Simulation summary

MACE-MPA-0 (machine-learned potential) gives R-phase BFO (remark: without LO-TO splitting) a highest optical phonon frequency at Γ of 557 cm-1. When BiFeO3 (R3c) is measured, the highest zone-centre phonon is 598.84 cm⁻¹ (R3c, E mode, highest Raman-active mode).
HSE06 hybrid DFT gives orthorhombic tungsten(VI) oxide in Pbcn, orthorhombic (under an applied pressure of 3 GPa) (remark: without LO-TO splitting) a highest optical phonon frequency at Γ of 1117 cm-1.
HISS gives hexagonal Sc2PBi in P6_3/mmc, hexagonal (under an applied pressure of 1 GPa) an average volume per atom of 22.3 Å3/atom.
r2SCAN meta-GGA predicts that orthorhombic TaNb4Mo in Cmmm, orthorhombic (+2% axial strain in the [100] direction) has an a-axis length of 3.330 Å, a unit cell dimension b of 13.70 Å, a lattice constant c of 4.647 Å, a calculated density of 10.16 g/cc, an average distance from each atom to its closest neighbor of 2.783 Å and a minimum first-shell distance around Nb of 2.758 Å.